## beta-trisilicon tetranitride (P6_3/m, #176), substitutional Ag impurity at the Si site, charge +1, spin 2, about Cs symmetry, nucleus: Si with 4 N at 1.71 to 1.76 Å, 1.76 Å from the atom with the most spin, the lower in axial coupling's size of 2 such
PBEsol on HSE06 geometries results
remark: the ground state is unsure; the isotropic part lacks core polarization
A_iso(²⁹Si): 3.97 MHz
²⁹Si anisotropic HFCC A_aniso (A∥ = A_iso + 2A_aniso): -0.31 MHz

## orthorhombic diantimony triselenide, substitutional S impurity at the Se site, Wyckoff position 4c, coordinated by 3 Sb at an average distance of 2.76 Å
DD-RSH-CAM results
remark: a charge may not be stable
charge-state transition level (2+/0) referenced to the VBM: 0.05 eV
charge-state transition level (2+/0) under the CBM: 1.32 eV

## initially bare Ru(10-10), after adsorbing 1.1 H per nm², reaction H(g) → H(surface), 0.92 nm² cell
r2SCAN+rVV10 results
remark: this method missed its lab check; r2SCAN+rVV10's magnetism here may be an artefact
mean energy change of the reaction on going from zero to this coverage: -2.96 eV

## AuAl2 (gold dialuminide) (Fm-3m, #225), O at a vacancy of Au near Au on Al's site
RPBE + defect scattering theory results
remark: not checked against measurements; spin-orbit coupling would change it
specific residual resistivity (dilute limit): 18.2 μΩ cm per at.%

## amorphous In-Ga-Zn oxide (In:Ga:Zn = 5:1:6), 36 Zn atoms, defect-free, quenched sample 7
HSE06 on r2SCAN geometries results
remark: such values missed their lab check; a learned potential made the glass
mean absolute ⁶⁷Zn quadrupolar coupling constant C_Q over all sites: 21.1 MHz
mean absolute ⁶⁷Zn quadrupolar coupling constant C_Q over the 27 sites coordinated by 4 O atoms: 21.7 MHz
mean absolute ⁶⁷Zn quadrupolar coupling constant C_Q over the 8 sites coordinated by 5 O atoms: 18.8 MHz

## a-SiO2 (4.1 OH/nm²), reaction O-H* + O-In(OH)2* → (O)2In(OH)* + H2O (condensation; following O-H* + InMe3 → O-InMe2* + CH4 and then O-InMe2* + H2O → O-InMe(OH)* + CH4 and then O-InMe(OH)* + H2O → O-In(OH)2* + CH4; the grafted In is bonded to one O and one OH of the surface), cell area 1.45 nm²
r2SCAN+rVV10 results
remark: one patch of a glass that a learned potential made
saddle-point distance R(H···O) of the bond formed in the reaction: 1.20 Å
TS bond length of the scissile O-H bond: 1.22 Å
TS bond length of the scissile In-O bond: 2.14 Å
TS imaginary frequency (lower bound): 780 cm-1

## dication [Hf(C6H4NO2)(OH)(H2O)5]²⁺ in water, dodecahedral, singlet, ligand bound by 1 carboxyl O and 1 ring N; ligand, in any protonation state: picolinate
ωB97M-V/SMD//B3LYP-D4 with no outer waters results
Hf–O(carboxyl) Wiberg bond index: 0.56
WBI between Hf and the donor N atom in the ligand ring: 0.36
Hf–OH Wiberg bond index: 0.90
WBI_min(Hf–OH2): 0.31
highest WBI among the Hf–H2O bonds: 0.37

## (001) surface of monoclinic HfO2, hydroxylated with 7.6 bridging OH per nm², reaction O-H* + SiH(NMe2)3 → O-SiH(NMe2)2* + HNMe2 (first ligand exchange), cell area 1.06 nm²
r2SCAN+rVV10 results
remark: this method missed its lab check on barriers; the path ends above the lowest product, and the step's own rise may be far lower
overall barrier height including desorption, max(Ej − Ei) over all states i and later states j: 1.35 eV

## rocksalt magnesium monoxide, substitutional Zr impurity at the Mg site, charge 0, spin 1, about D4h symmetry, nucleus: Mg with 6 O at 2.10 to 2.13 Å, 3.0 Å from the atom with the most spin, mean of 8 alike
DD-PBE0 on HSE06 geometries results
magnesium-25 quadrupole coupling constant eQV_zz/h: 1.32 MHz
∫(ρ↑ − ρ↓) dV over the atom's Voronoi cell: 0.017 electrons

## O-vacancy defect near the SiO2/Si(001) interface, structure 3, 5.6 Å deep in the a-SiO2 layer measured from interface 1, bonded to 2 Si
HSE06 results
remark: one site in one model; one charge is only metastable; includes a wider rearrangement of the stack; not converged with the cell's size; this method missed its lab check; includes rebonding
ΔQ (+2/+1): 23.5 amu^½ Å

## the reaction Al(CH3CH(CH2)CH3)3* → Al(CH3CH(CH2)CH3)2* + CH3CH(CH2)CH3* on Al-terminated RuAl(100) precovered with 1.9 acac per nm², 1.61 nm² cell, acac: acetylacetonate
RPBE//rev-vdW-DF2 results
remark: the barrier may be too high, as the path starts above the reactants' lowest state; only an estimate, as no saddle converged; the reactant is unbound in this method, so this means little
ETS − EIS, with the adsorbed reactant as initial state: 0.71 eV

## hydroxylated monoclinic ZrO2(-111), with 2.3 terminal OH, 2.3 bridging OH and 2.3 H2O per nm², reaction O-H* + InMe3 → O-InMe2* + CH4 (first ligand exchange), 1.33 nm² cell
HSE06-D3(BJ)//r2SCAN+rVV10 results
remark: r2SCAN+rVV10 missed its lab check on barriers
ΔE‡ measured from the infinitely separated reactants: -0.47 eV
reverse barrier height with respect to the products in their adsorbed state: 2.00 eV